Calculated properties

Crystal	Case	Theory	Remark	Result
Al(CH3)3F* → Al(CH3)2F* + CH3* on Mo(111)	-	optB88-vdW//rev-vdW-DF2	this method puts whole depositions too far uphill	reaction energy E_rxn, non-interacting separate adsorbates -1.46 eV
clean Ru(0001)	reaction Ru(EtCp)(NC4H4) → C11H12NRu* + H* (by C-H scission; Ru(EtCp)(NC4H4) = (ethylcyclopentadienyl)(pyrrolyl)ruthenium) at a full inhibitor layer of acetylacetone (enol) (bound by Hacac → C5H7O2* + ½ H2; 2.5 per nm²), simulation cell cross-section 1.57 nm²	r2SCAN+rVV10	not checked against measurements; a spectator ligand has slipped on or left its metal; other bonds change too; the inhibitors move aside, over an unknown barrier	energy change of reaction from isolated reactants to adsorbed products 0.73 eV
amorphous SiO2 with 4.1 OH per nm²	reaction O-H* + Ru(EtCp)2 → O-Ru(EtCp)* + EtCpH (Ru(EtCp)2 = bis(ethylcyclopentadienyl)ruthenium) at a full inhibitor layer of butyl(dimethylamino)dimethylsilane (bound by SiMe2(nBu)(NMe2) + H* → SiC6H15* + C2H7N; 2.1 per nm²), less one molecule per cell,, 1.45 nm² cell	r2SCAN+rVV10	not checked against measurements; one patch of a glass that a learned potential made; the slab has a lower form	energy change of reaction from isolated reactants to adsorbed products 0.44 eV